[RPBE] lone Zr atom on otherwise adsorbate-free θ-TaN(0001) with Ta as the outermost layer (remark: the same calculation in r2SCAN+rVV10 missed its lab check on metal adatoms): adsorption energy referenced to the isolated gas-phase atom (negative if bound) = -5.698 eV
[r²SCAN molecular dynamics] clean Al(110) surface after addition of 6.7 Br/nm², recoil ejection of AlBr from the surface, collective kick of the AlBr unit (shared ligands in) along the surface normal, outward, 7 Al–Al, 1 Al–Br and 1 Br–Al bonds to the surface, Al at −2.24 Å relative to the highest atom, 0.90 nm² cell, 0 K, one 3.651 eV trajectory: outward normal displacement Δz of AlBr at 22.71 fs = 0.56 Å, outward normal displacement Δz of AlBr at 46.06 fs = 1.04 Å, outward normal displacement Δz of AlBr at 71.76 fs = 1.51 Å, outward normal displacement Δz of AlBr at 102.48 fs = 2.07 Å, outward normal displacement Δz of AlBr at 129.75 fs = 2.54 Å, outward normal displacement Δz of AlBr at 160.92 fs = 3.03 Å
[HSE06] theta-aluminum(III) oxide [C2/m], H(i)-N(O) associate, lowest-energy configuration for each charge state (remark: the pair may not be bound; its two charges lie on unlike sites or axes; not checked against measurements): (0/-2) charge transition level above the VBM at -1.5% hydrostatic volume change = 5.863 eV, (0/-2) charge transition level above the VBM at +1.5% hydrostatic volume change = 5.744 eV, (0/-2) charge transition level above the VBM at -2% biaxial strain in the (001) plane = 5.878 eV, (0/-2) charge transition level above the VBM at +2% biaxial strain in the (001) plane = 5.719 eV, ε(0/-2) − E_VBM under [100] uniaxial stress at -1% strain = 5.815 eV, ε(0/-2) − E_VBM under [100] uniaxial stress at +1% strain = 5.793 eV
[r²SCAN+rVV10] (0001)-oriented β-Si3N4 with 6.0 NH2 and 6.0 NH surface species per nm², band of the antisymmetric N-H stretch of weakly hydrogen-bonded NH2 bonded to Si (2 modes per cell) at the reacting site after the step N-MoF5* + NH3 → N-MoF4(NH2)* + HF (earlier: MoF6 binds at N-H and loses F as HF; one surface proton had also moved), 1.5 nm² supercell (remark: such values missed their lab check in r2SCAN+rVV10; the product may have lower forms; rough for a hydrogen-bonded group): anharmonic frequency (Morse estimate) = 3444 cm⁻¹
[harmonic transition-state theory on rev-vdW-DF2] the reaction HCOOH* → COOH* + H* on Rh(211) precovered with 1.7 (EtCp) per nm², 1.78 nm² cell (remark: this method missed its lab check on clean surfaces' barriers; any barrier to entering the layer is left out): decadic logarithm of the reactive sticking coefficient at 300 °C in the absence of blocking by the layer = 0.0
[transition-state theory with Eckart tunneling on PW6B95-D3(BJ)//ωB97X-D3(BJ)] the gas-phase protolysis RhCl(PF3)2 + (CH3)2NNH2 → Rh(CH3N(CH3)NH)(PF3)2 + HCl (remark: the same calculation in ωB97M-V missed its lab check on rates; overstated, as the saddle lies below the reactants; the pair may be trapped as a complex): common logarithm of the high-pressure limiting rate coefficient in cm³ molecule⁻¹ s⁻¹ at 100 °C = -10.4, common logarithm of the high-pressure limiting rate coefficient in cm³ molecule⁻¹ s⁻¹ at 200 °C = -11.6, common logarithm of the high-pressure limiting rate coefficient in cm³ molecule⁻¹ s⁻¹ at 300 °C = -12.4, common logarithm of the high-pressure limiting rate coefficient in cm³ molecule⁻¹ s⁻¹ at 400 °C = -12.9
[r2SCAN] amorphous Ga-Zn oxide (Ga:Zn = 1:2), Zn atom (bonded to 4 O; 3.78 Å from the defect) at an O vacancy holding one H (charge -1; as H on metal; the missing O was bonded to 1 Ga and 2 Zn; nearest metals Zn at 1.5 Å, Ga at 1.6 Å, Zn at 1.9 Å, Ga at 3.2 Å and Zn at 3.2 Å) (remark: such values missed their lab check; a learned potential made the glass; metals trap two of the electrons, and in HSE06 such forms are almost never as stable as charge +1): zinc-67 quadrupolar coupling C_Q = 19.6 MHz, asymmetry parameter of the nuclear quadrupole interaction = 0.43
[one-shot HSE06 on r²SCAN+rVV10 orbitals and geometries] a free-standing (110) film of 4 cation layers cut from α-PbO2-type (Pbcn) GeO2, indexed on a 4.3 × 5.3 × 4.8 Å cell, with 2 H2O taken up on each face per 33 Å² cell (remark: this method missed its lab check; sensitive to the arrangement of H; the k-mesh can miss a band edge): ionization energy from the bulk VBM averaged over both surfaces = 8.61 eV
[r²SCAN on r²SCAN+rVV10 geometries] bare Ir(111), C atom (in C10H9Co2O4; bonded to C, and to 3 Ir of the surface) of reacted dicobalt hexacarbonyl tert-butylacetylene (split into C10H9Co2O4 (on Ir), 2 × CO (on Ir) and H (on Ir)), coverage 0.63 per nm² (remark: other products may be lower): C Bader charge (ground state) = -0.44 e, QTAIM charge of C in the presence of the core hole, including the hole's charge = -1.06 e, change in adsorbate Bader electron population from the ground state to the core-hole state (overestimates electron transfer) = 1.24
[PBEsol on HSE06 geometries] baddeleyite-type hafnium(IV) oxide, O(i)-Ti(Hf) associate, charge -1, spin 1/2, about C1 symmetry, nucleus: Hf with 7 O at 2.05 to 2.25 Å, 3.16 Å from the atom with the most spin (remark: this charge is never the stable one; the isotropic part lacks core polarization): Hf-177 isotropic HFCC = -9.50 MHz, axial part (A∥ − A_iso)/2 of the ¹⁷⁷Hf hyperfine tensor = -0.33 MHz
[HSE06] α-quartz silicon(IV) oxide [P3221], S(O)-C(Si) associate, charge -1, spin 1/2, about C1 symmetry, nucleus: O with 1 C at 1.36 Å and 1 Si at 1.62 Å, 1.36 Å from the atom with the most spin (remark: a lower, rearranged state exists): smallest-magnitude principal value of the ¹⁷O hyperfine tensor = 6.07 MHz, intermediate-magnitude principal value of the ¹⁷O hyperfine tensor = 6.90 MHz, largest-magnitude principal value of the ¹⁷O hyperfine tensor = -48.6 MHz, A_iso^core(¹⁷O) = 13.6 MHz
[r2SCAN] Ge dangling bond (backed by two Ge and one Si) with added SH near the interface of SiO2 on relaxed Si0.25Ge0.75(001), distance from interface 2 into the Si0.25Ge0.75: 0.5 Å (remark: one site in one model; one charge is only metastable; a lower structure may be missing; the passivant also bonds to other atoms; its rebonding leaves an atom further out short of a bond; its depth differs with its charge; the same calculation in HSE06 missed its lab check): defect transition level (+2/+1) above EV of Si0.25Ge0.75 = -0.38 eV, defect transition level (+1/0) above EV of Si0.25Ge0.75 = -1.36 eV
[BEEF-vdW + harmonic transition-state theory on rescaled rev-vdW-DF2 geometries and vibrations] diffusion of subsurface N toward the Mo(100) surface, nitrogen at 1.3 atoms per nm², moving from its lowest energy minimum at depths of 2.15 to 4.3 Å to its lowest at depths up to 2.15 Å (remark: the same calculation in rev-vdW-DF2 missed its lab check): lg(k/s⁻¹) at 200 °C = 3.4, lg(k/s⁻¹) at 300 °C = 5.1, lg(k/s⁻¹) at 400 °C = 6.3
[HSE06] C_O in a-HfO2 between ruthenium electrodes with (0001) surfaces, 9.2 angstrom from the electrode's outer atomic plane at interface no. 1, inside non-crystalline HfO2, bonding partners 3 Hf, 10.5×10¹³ per square centimetre (remark: one site in one model; includes a wider rearrangement of the stack; a lone defect's would differ; includes a false magnetism of the electrode; far spins add noise; not checked against measurements): defect formation energy at the Fermi energy of the electrode relative to graphite and O2 molecules = 6.37 eV
[r2SCAN] a-In-Ga-O (cation ratio In:Ga = 1:5), O atom (bonded to 3 Ga; 2.82 Å from the defect) at interstitial H (charge -1; as a hydroxyl; nearest metals Ga at 2.5 Å, Ga at 2.5 Å, Ga at 2.6 Å, Ga at 2.6 Å and Ga at 2.9 Å) (remark: not checked against measurements; a learned potential made the glass; metals trap two of the electrons, and in HSE06 such forms are almost never as stable as charge +1; includes a lasting rearrangement of the glass; without the cell's charged background, about 0.2 eV higher per unit of positive charge; with the core hole its sign may differ): initial-state oxygen 1s core-electron binding energy minus its mean value in the film without defects = 0.06 eV, defect-induced initial-state shift in the O 1s binding energy of the same atom = -0.10 eV
[PBEsol + Landauer transport] Si at the Σ9 (114)[1-10] symmetric tilt grain boundary in fcc Cu, substituting for Cu, 0.92 solute atoms per nm² (remark: the same calculation in r2SCAN missed its lab check on pure metals' clean boundaries; a lower structure may exist; may not be converged): excess specific resistance relative to the clean boundary = 0.037 fΩ m², specific resistance (resistance × area) = 0.155 fΩ m², mean reflection coefficient for electrons = 14.9 %, Landauer conductance per unit cross-sectional area = 0.9651 ×10¹⁵ S/m²
[PBEsol] copper dialuminide (CuAl2) [I4/mcm], random distribution of Zn on the Al sublattice, Al-site fraction 9%, overall site fraction 6.2/100: d_min(Zn–Zn) = 2.74 Å, minimum interatomic distance r_min for Zn-Cu pairs = 2.54 Å, minimum interatomic distance r_min for Zn-Al pairs = 2.68 Å, d_min(Cu–Cu) = 2.38 Å, minimum interatomic distance r_min for Cu-Al pairs = 2.53 Å, d_min(Al–Al) = 2.69 Å
[PBEsol] NiAl [Pm-3m], randomly placed P atoms on Al sites, 2.8 per 100 lattice sites, or 6% of the Al sites: g(EF), electronic density of states per atom at the Fermi level = 0.38 states/(eV atom)
[optB86b-vdW on r²SCAN geometries] Ta4N5 [I4/m], interstitial vanadium diffusion (remark: not checked against measurements): migration energy along [001] = 5.01 eV, Em (3D), upper bound = 5.40 eV, highest saddle-point energy along the V diffusion path relative to bulk V = 5.10 eV
[rev-vdW-DF2] bare Si(100), with buckled dimers (p(2×2)), band of the bend of CH bonded to two C and Hf (mixed with the C-C stretch of CH bonded to two C and Hf; the 4th highest in wavenumber of 6 such; 2 modes per cell) at the reacting site after the step HfCp(NMe2)3 → Hf(C5H5)(NMe2)2* + NMe2*, 1.2 nm² cell (remark: the product may have lower forms): intensity-weighted ⟨ν̃_harm⟩ = 1004 cm⁻¹
[r²SCAN on HSE06 geometries] ordered Hf0.5Zr0.5O2 [Pc], Y(Hf)-Ti(Hf) associate, polar orthorhombic phase, Hf and Zr in alternate (001) planes, charge 0, spin 1/2, about C1 symmetry, nucleus: Zr with 7 O at 2.03 to 2.29 Å, 2.27 Å from the atom with the most spin (remark: not checked against measurements; a lower, rearranged state exists): quadrupole interaction constant eQV_zz/h for zirconium-91 = -33.8 MHz
[binary-encounter-Bethe (BEB) theory on G0W0 levels//ωB97X-D3(BJ)] gaseous WF3Cl2, name: dichlorotrifluorotungsten (remark: not checked against measurements): rate coefficient for ionization by electron impact (Maxwell–Boltzmann distribution, k_BT_e = 2 eV) = 1.8e-16 m³/s, rate coefficient for ionization by electron impact (Maxwell–Boltzmann distribution, k_BT_e = 3 eV) = 1.8e-15 m³/s, rate coefficient for ionization by electron impact (Maxwell–Boltzmann distribution, k_BT_e = 5 eV) = 1.4e-14 m³/s, rate coefficient for ionization by electron impact (Maxwell–Boltzmann distribution, k_BT_e = 10 eV) = 8.2e-14 m³/s
[harmonic transition-state theory on optB88-vdW//rev-vdW-DF2] dissociation of adsorbed SiCl2 into adsorbed SiCl and Cl on the Co/Si-terminated CoSi2(110) surface (remark: the same calculation in rev-vdW-DF2 missed its lab check on barriers): log10 of the forward rate coefficient in s⁻¹ at 200 °C = 7.9, log10 of the forward rate coefficient in s⁻¹ at 300 °C = 8.7, log10 of the forward rate coefficient in s⁻¹ at 400 °C = 9.3, log10 of the reverse rate constant in s⁻¹ at 300 °C, per site at unit coverages = 6.1, log10 of the reactive uptake coefficient per gas-surface collision at T = 300 °C = 0.0
[HSE06 on r²SCAN geometries] amorphous In-Ga-Zn-O (In:Ga:Zn = 1:4:1), Ga atom (with a share of the trapped electrons; neighbours O at 1.88, 1.90, 2.05 and 2.14 Å; nearest metal Ga at 2.44 Å; 3.93 Å from the defect) at an O vacancy holding one H (charge -1; as H on metal; the missing O was bonded to 1 In, 2 Ga and 1 Zn; nearest metals Ga at 1.7 Å, Zn at 2.1 Å, In at 2.3 Å, Ga at 2.6 Å and Ga at 3.4 Å) (remark: such values missed their lab check; a learned potential made the glass; metals trap two of the electrons, and in HSE06 such forms are almost never as stable as charge +1; includes a lasting rearrangement of the glass): ⁷¹Ga quadrupolar coupling constant C_Q = -27.1 MHz, asymmetry parameter of the nuclear quadrupole interaction = 0.46
[r²SCAN on r²SCAN+rVV10 geometries] clean Ta(110) surface, surface Ta atom (bonded to 10 Ta, and to Cl of the adsorbate; 0.1 Å above the adsorbate-free surface's top heavy atom; one of 3 alike) beside the adsorbed product of the step SiH2Cl2 → SiH2Cl* + Cl*, areal coverage of 0.81 per square nanometer (remark: the product may have lower forms): Ta Bader charge (ground state) = 0.11 e, QTAIM charge of Ta in the presence of the core hole, including the hole's charge = -0.56 e, spread of initial-state Ta 4f7/2 binding-energy shifts over like sites (maximum minus minimum) = 0.05 eV
[r2SCAN] a-In-Ga-O (cation ratio In:Ga = 1:2), O atom (bonded to 1 In and 2 Ga at 1.81 to 2.14 Å), defect-free, melt-quenched sample 6 (remark: such values missed their lab check; a learned potential made the glass): ¹⁷O quadrupolar coupling constant C_Q = 5.17 MHz, asymmetry parameter of the nuclear quadrupole interaction = 0.36
[HISS] O vacancy with added H near the Al2O3/GaN(0001) interface, a-Al2O3/GaN(0001) Ga-face, interface 1, 4.8 Å into the a-Al2O3 (remark: one site in one model; shallow levels aren't counted; the passivant doesn't stay bonded at the defect; includes a wider rearrangement of the stack): stable charge state at the VBM of GaN = 3 e, favored charge state under n-type-limit conditions, EF = EC of GaN = -1 e
[HSE06 on r²SCAN+rVV10 geometries] tetragonal (P42/nmc) phase of Hf0.5Zr0.5O2 doped with Y on 12.5% of cation sites, with 3.12% of the O sites vacant for charge compensation, +2% biaxial strain relative to the polar phase's (111) plane, lowest-energy orientation for this phase, one Hf14Zr14Y4O62 SQS cell (remark: not checked against measurements; the polar phase is strongly distorted; the tetragonal cell is distorted, and is tetragonal only on average): HOMO energy relative to the polar Pca2_1 film, anion-aligned = -0.03 eV, CBM relative to the polar Pca21 film's CBM, anion-aligned = 0.12 eV
[PBE0-D3(BJ)/SMD//B3LYP-D4 with no outer waters] aqueous conversion of [In(C4H4O6)(OH)(H2O)4] (octahedral, singlet, ligand bound by 1 carboxyl O, protonated at alcohol O ×2) to [In(C4H4O6)(OH)(H2O)3] (octahedral, singlet, ligand bound by 1 alcohol OH and 1 carboxyl O, protonated at alcohol O and coordinated alcohol O), balanced by liquid water; ligand, in any protonation state: L-tartrate (remark: not checked against measurements): ΔG° at 25 °C = 5.5 kJ/mol
[r²SCAN+rVV10//rev-vdW-DF2] reaction Al(CH3CH(CH2)CH3)(acac)* → Al(CH3CH(CH2)CH3)* + acac* on Al/Cu-terminated η2-CuAl(001) (axes b < c < a), acac: acetylacetonate (remark: the same calculation in rev-vdW-DF2 missed its lab check): energy barrier for the surface reaction from the adsorbed initial state = 1.92 eV
[LAK on r²SCAN geometries] a-Ga-Zn-O (cation ratio Ga:Zn = 5:1), Ga atom (bonded to 5 O and 1 H; to 5 O without the defect; 1.73 Å from the defect) at interstitial H (charge -1; as H on metal; nearest metals Zn at 1.7 Å, Ga at 1.7 Å, Zn at 2.8 Å, Ga at 3.1 Å and Ga at 3.1 Å) (remark: such values missed their lab check; a learned potential made the glass; usually not the lowest form at this charge): ⁷¹Ga quadrupolar coupling constant C_Q = -5.7 MHz
[r²SCAN+rVV10] NH2/H-terminated GaN(10-10) (one NH2 on each surface Ga, one H on each surface N), band of the twist of NH2 bonded to Ga and Hf (mixed with the rock of NH2 bonded to Ga; one mode per cell) at the reacting site after the step N-H* + HfCl4 → N-HfCl3* + HCl, 1.0 nm² supercell (remark: the product may have lower forms): contribution of the assigned motion to the band = 56 %